{"formula": "InGaAl2SbAs3", "sg": "Cm", "xc": "PBEsol", "formation energy [eV per atom]": -0.26}
{"formula": "V2Co3Ni", "sg": "Cmmm", "xc": "WC", "formation energy [eV per atom]": -0.19}
{"formula": "hexagonal GeMoRu", "sg": "#187", "xc": "RPA@r²SCAN", "formation energy [eV per atom]": -0.16}
{"formula": "rhombohedral AsInSZn", "sg": "#160", "xc": "PBEsol", "formation energy [eV per atom]": -0.40}
{"formula": "hexagonal ordered Mo0.4W0.6N", "sg": "#187", "xc": "PET-MAD-S 1.6 (machine-learned potential)", "formation energy [eV per atom]": -0.30}
{"formula": "Zn2InNO2", "sg": "Cmc21", "xc": "r2SCAN", "formation energy [eV per atom]": -1.09}
{"formula": "CuInSSe", "sg": "I212121", "xc": "SCAN+rVV10", "remark": "doubtful: it includes the strain energy of another functional's geometry", "formation energy [eV per atom]": -0.56}
{"formula": "triclinic ordered CuGa0.5Al0.5SeS", "sg": "#1", "xc": "PET-OMat-S (machine-learned potential)", "formation energy [eV per atom]": -0.62}
{"formula": "antiperovskite AlCLu3", "xc": "MS2", "formation energy [eV per atom]": -0.49}
{"formula": "W3S5Te", "sg": "Cm", "xc": "mBEEF", "remark": "doubtful: it includes the strain energy of another functional's geometry", "formation energy [eV per atom]": -0.60}
{"formula": "tetragonal Hg2MgPbTe4", "sg": "#82", "xc": "LDA", "remark": "doubtful: it includes the strain energy of another functional's geometry", "formation energy [eV per atom]": -0.25}
{"formula": "Hf2W", "sg": "I4/mmm", "xc": "PBEsol", "formation energy [eV per atom]": 0.12}